| formula | symmetry | system | functional | remark | result |
|---|---|---|---|---|---|
| AlN(0001) with 3/4 ML of F (1 ML = one per top-layer Al atom) | - | C atom (bonded to 3 H and N; C-N 1.52 Å) of intact adsorbed SiMe3(NMe2), adsorbed at a surface density of 1.00 × 10¹⁴ per cm² | r2SCAN ΔSCF on r2SCAN+rVV10 geometries | not checked against measurements; the slab has an unscreened polarization field; a bond of the surface opens | shift in carbon 1s binding energy from its value for C bonded to 3 H and one N in N,N-dimethyltrimethylsilylamine vapour -0.26 eV; initial-state C 1s binding-energy shift vs. C bound to 3 H and N in gas-phase (dimethylamino)trimethylsilane (DMATMS) 0.96 eV; C 1s binding energy shift due to final-state screening (reference: carbon attached to 3 H and one N in an isolated SiMe3(NMe2) molecule) -1.22 eV |
| a shorted capacitor of polar (Pca21) Hf0.5Zr0.5O2 (001) between O-ended RuO2(100) electrodes | - | 8 cation planes thick, ordered alloy, rutile RuO2 strained to fit the film, abrupt single-domain model, polarization counted from cubic fluorite, with 1/2 O added and 1/2 H added for each outermost cation at its top interface, polarized away from the top interface | RPBE on r2SCAN+rVV10 geometries | not checked against measurements; sensitive to spin; the film became distorted at an interface; sensitive to spin in the reference capacitor; the reference film became distorted at an interface | n-type Schottky barrier shift at the top interface with respect to the stoichiometric case 0.12 eV |
| bixbyite In2O3 | - | carbon-fluorine pair (C_O–F_O), charge -1, C1 symmetry, local vibrational mode: the 2nd highest of 3 | RPBE at r2SCAN's lattice | its lab check passed, but had no case like this; may lie within the host's longitudinal optical band | vibrational frequency in the harmonic approximation 658 cm-1 |
| wurtzite ZnO | P63mc, No. 186 | silver-vacancy pair (Ag_Zn–V_Zn), charge -2, spin 1/2, about Cs symmetry, nucleus: Zn with 4 O at 1.89 to 2.00 Å, 2.96 Å from the atom with the most spin, mean of 2 alike | r2SCAN on HSE06 geometries | the isotropic part lacks core polarization | isotropic part of the zinc-67 hyperfine coupling -4.33 MHz; ⁶⁷Zn anisotropic hyperfine constant b (A∥ = a + 2b) 0.58 MHz |
| m-HfO2 | - | indium-indium pair (In_Hf–In_Hf), charge -1, spin 1/2, about C1 symmetry, nucleus: Hf with 7 O at 2.04 to 2.27 Å, 4.78 Å from the atom with the most spin | r2SCAN on HSE06 geometries | this charge is never the stable one | N↑ − N↓ in the atom's Voronoi cell 0.001 electrons |
| gaseous NiH(dmamp) | - | name: (1-dimethylamino-2-methyl-2-propoxo)hydridonickel | ωB97M-V//ωB97X-D3(BJ) | the singlet is spin-contaminated, so the true gap may differ much | singlet–triplet electronic energy gap (E_S − E_T) 0.35 eV |
| sapphire (Al2O3) | - | tantalum at an interstitial site, charge 0, spin 1/2, about C1 symmetry, nucleus: Ta with 6 O at 2.16 to 2.22 Å and 2 Al at 2.31 Å, part of the defect and with the most spin | HSE06 | transition-metal guests' couplings missed their lab check; the orbital term is left out, and may be large; the isotropic part lacks core polarization; in a test radical the isotropic part was over 25% off the all-electron value | ¹⁸¹Ta anisotropic hyperfine parameter b (A∥ = a + 2b) 37.3 MHz |
| a-InZnO (In:Zn = 1:2) | - | Zn atom (bonded to 4 O; 2.61 Å from the defect) at interstitial H (charge +1; as a hydroxyl; nearest metals Zn at 2.3 Å, Zn at 2.4 Å, Zn at 2.6 Å, Zn at 2.6 Å and Zn at 2.6 Å) | r2SCAN | such values missed their lab check; a learned potential made the glass | ⁶⁷Zn NQCC (C_Q) 25.3 MHz; EFG asymmetry parameter η 0.78 |
| interstitially incorporated H close to where the SiO2 film meets the Si(001) substrate in model 2 | - | bonded to 2 Si (charge +1) or 1 Si (charge -1), 0.1 Å into Si from interface 1 | HSE06 | one site in one model; a metastable level; includes a wider rearrangement of the stack; its rebonding leaves an atom further out short of a bond; its depth differs with its charge; this method missed its lab check | (+1/0) charge transition level above the Si VBM 0.83 eV; E_C − E_t (+1/0, Si) 0.29 eV; thermodynamic transition level ε(+1/0) relative to the valence band maximum of amorphous SiO2 4.60 eV; E_C − E_t (+1/0, a-SiO2) 2.87 eV |
| low-density a-InGaZnO4 (ρ = 4.75 g/cm³) | - | In atom (bonded to 5 O; to 6 O without the defect; 1.98 Å from the defect) at an O vacancy (charge +2; the missing O was bonded to 3 In and 1 Ga; nearest metals In at 2.0 Å, In at 2.2 Å, Ga at 2.4 Å, In at 2.8 Å and Zn at 3.6 Å) | r2SCAN | not checked against measurements; a learned potential made the glass; includes a lasting rearrangement of the glass; without the cell's charged background, about 0.2 eV higher per unit of positive charge; with the core hole its sign may differ | initial-state ΔBE(In 1s) vs. the In mean in the defect-free film 0.21 eV; In 1s binding energy shift in the initial-state approximation, relative to the same atom without the defect 0.45 eV |
| CHOH adsorbed on Rh(211) precovered with 1.7 (MeCp) per nm² | - | 1.78 nm² cell | rev-vdW-DF2 | the layer has a lower arrangement that the search missed | nearest surface Rh distance from adsorbate C 2.04 Å; carbon–hydrogen bond length in the adsorbate 1.11 Å; carbon–oxygen bond length in the adsorbate 1.36 Å; oxygen–hydrogen bond length in the adsorbate 1.00 Å |
| cation-deficient wurtzite Al0.75Sc0.25N with 2.08% of cation sites vacant to compensate Zr on 6.25% of cation sites | - | (0001) film, -1% biaxial strain, one Al32Sc12Zr3N48 SQS, lowest-barrier unconstrained switching path found, 48 f.u. | HSE06 on r2SCAN+rVV10 geometries | - | calculated VBM–CBM gap (at the transition state) 3.46 eV |